DFT results

| Formula | Space group | System | Method | Remark | Result |
|---|---|---|---|---|---|
| AlPd₄YMg₂ | R3̄m | (112̄0)-oriented surface, 9.0 Å thick film | DFT (PBEsol) | - | mean density of states in a window of roughly ±0.2 eV centred on EF 0.476 states/eV per atom |
| Ir2Zn2B | P4/mbm | neutral Ir vacancy, 40-atom cell, from the pure elements | DFT (PBEsol) | - | E_form 1.68 eV |
| Cu₂Sr₃O₅ | Immm | (010)-oriented surface, 3.9 Å thick film | hybrid DFT (HSE06) | - | calculated E_gap 0.38 eV |
| Y₃As₂Bi | P3̄m1 | neutral Bi-site vacancy, 24-atom cell, μi = μi(pure element) | OFR2 | doubtful: it includes the strain energy of another functional's geometry | E_form 2.61 eV |
| Pd2AgZn6 | P-62m | (10-10) surface, 19.2 Å film | HISS | doubtful: it includes the strain energy of another functional's geometry | E_surf 1.23 J/m^2 |
| Ga₂NiRh₄Mn | P4/mmm | Ni-site Zn, 1 out of 4 | DFT (r2SCAN) | - | ΔE_sub -0.86 eV |
| CuNiBa₂ | R3m | - | DFT (LDA) | doubtful: it includes the strain energy of another functional's geometry | E_form 0.11 eV per atom |
| Zn₂LaMg₂ | I4/mmm | (100)-oriented surface, 4.3 Å thick film | r²SCAN+SOC | - | vacuum work function 3.39 eV |